DFT results

crystal  space group  case  method  calculated E$_g$ (direct) [eV]
Pb4SnS4Se  Imm2  (010) surface, 11.8 Å film  HSE  1.710